DFT results

| Crystal | Symmetry | System | Functional | Remark | E_surf [J m-2] |
|---|---|---|---|---|---|
| Ba4Sr3LaPt2 | C2 | (010) surface | DFT-r2SCAN | - | 0.33 |
| Ca2Fe3SbP6O24(10-14) surface | R3, #146 | - | r2SCAN+U | - | 0.78 |
| Zn2GeSiSb4(211) surface | I-4, #82 | - | DFT-r2SCAN | - | 0.64 |
| Li3Pd2Be13 | P-6m2 | (11-20) surface | DFT-PBEsol | - | 1.91 |
| YbW4C4 | I4/m | (121) surface | DFT-r2SCAN | - | 2.10 |
| YGe3 | Cmcm | (010) surface | DFT (LDA) | - | 1.17 |
| RhCoHf2Sb2(111) surface | I-42d, #122 | treated as non-magnetic | DFT-r2SCAN | may be polar | 1.98 |
| CoCu6Ga3 | P4/mmm | (110) surface | DFT-r2SCAN | - | 1.20 |
| NbSeBr3(111) surface | P2/c, #13 | - | r2SCAN+rVV10 | - | 0.20 |
| luzonite Ga3AlAs4 | P-43m | (331) surface | DFT-r2SCAN | may be polar | 0.96 |
| Au2In3 | P63/mmc | (10-11) surface | DFT-r2SCAN | - | 0.75 |
| PbS3(001) surface | P21/m, #11 | - | r2SCAN+rVV10 | - | 0.18 |
| MgP2(201) surface | Pna21, #33 | - | DFT-r2SCAN | - | 0.72 |
| K5O(032) surface | Pmmn, #59 | - | DFT-r2SCAN | perhaps lowered by a distortion | 0.11 |
| Ni2CoMn3(10-13) surface | P-3m1, #164 | - | DFT-r2SCAN | - | 2.52 |
| GaInAg2Te4(102) surface | I-4, #82 | - | DFT-r2SCAN | - | 0.32 |
| Ta4ZrN6(20-23) surface | P6322, #182 | - | DFT-r2SCAN | - | 2.48 |
| RuMo5(21-32) surface | P-3m1, #164 | - | r2SCAN+rVV10 | - | 3.24 |
| Ga4Co5Fe(111) surface | P4/mmm, #123 | - | DFT-r2SCAN | - | 1.90 |
| RhFe2(101) surface | I4/mmm, #139 | - | DFT-r2SCAN | - | 2.51 |
| ZrTlCsTe2Se(110) surface | P21/c, #14 | - | DFT-r2SCAN | - | 0.10 |
| In2Te(02-21) surface | P-3m1, #164 | - | r2SCAN+rVV10 | - | 0.40 |
| CdCu2SiO4(110) surface | I-42m, #121 | - | DFT-r2SCAN | - | 0.64 |
| MgAg6Cd | Fm-3m | (100) surface | DFT-r2SCAN | - | 0.99 |